First-principles data

[HSE06] Si DB with three C nearest neighbours near the interface of SiO₂/4H-SiC, polar faces, 0.8 Å into the 4H-SiC from interface 1, the Si face, (0001), of 4H-SiC against SiO2, total charge 0, reaction: Si• + HCl → Si-Cl + H (remark: one path at one site in one model; an end point may not be fully relaxed; not checked against measurements): reaction energy from separated reactants to separated products = 1.70 eV
[r2SCAN] near-interface Ga dangling bond backed by three N, Si₃N₄ on the polar faces of GaN, 0.6 Å into the GaN from interface 1, the Ga face, (0001), of GaN against Si3N4, total charge 0, reaction: Ga• + H2 → Ga-H + H (remark: one path at one site in one model; an end point may not be fully relaxed; not checked against measurements): reaction energy from separated reactants to separated products = 1.13 eV
[r2SCAN] Si dangling-bond defect backed by Ge, O and Si, one each, near the interface of HfO₂/SiO₂ on Si₀.₅Ge₀.₅(001) strained to Si, 0.7 Å into the Si0.5Ge0.5 from interface 1, the upper (001) face of Si0.5Ge0.5 against SiO2, total charge 0, reaction: Si• + HCl → Si-Cl + H (remark: one path at one site in one model; not checked against measurements): reaction energy from separated reactants to separated products = 0.62 eV